{"formula": "AlIn2Sb3", "sg": "P3m1, #156", "xc": "LDA", "calculated energy gap between occupied and unoccupied states [eV]": 0.000}